At the DFT (PBE) level, Ag2Cu2O3 (I4_1/amd, No. 141) shows a formation energy of -0.35 eV/atom. According to DFT (PBE), Ba2SbH (I-42d, No. 122) has a formation energy of -0.69 eV/atom. At the DFT (PBE) level, Cs6PdPt2 (Cmcm) shows a formation energy of 0.04 eV/atom. At the r2SCAN+rVV10 level, CdMn2Cl6 (P-31m, No. 162) shows a formation energy of -1.58 eV/atom. According to r2SCAN+U, SnVF6 (R-3, No. 148) has a formation energy of -2.76 eV/atom. At the DFT (PBE) level, cesium cobalt trichloride (CsCoCl3) (P6_3/mmc, No. 194) shows a formation energy of -1.23 eV/atom. At the DFT (r2SCAN) level, Ta2Co21B6 (Fm-3m, No. 225) shows a formation energy of -0.20 eV/atom. According to DFT (r2SCAN), BP3N6 (P1) has a formation energy of -0.55 eV/atom. According to DFT (PBE), Lu4Ta2O11 (P-1, No. 2) has a formation energy of -3.28 eV/atom. At the DFT (r2SCAN) level, B2 TmIn shows a formation energy of -0.55 eV/atom. According to PBE0, beryllium metaphosphate (BeP2O6) (P4_32_12, No. 96) has a formation energy of -2.42 eV/atom. At the DFT (PBE) level, KCuMn3S4 (Cmme, No. 67) shows a formation energy of -0.73 eV/atom.